At the PBEsol level, NaBrF (I4/mmm) shows a volume per atom of 19.1 A^3/atom.